formula & symmetry & theory & field gradient Vzz (Si) [×10²¹ V/m²] & field gradient's asymmetry (Si) \\
\hline
AuSc2Si & Amm2 & r²SCAN & -0.86 & 0.60 \\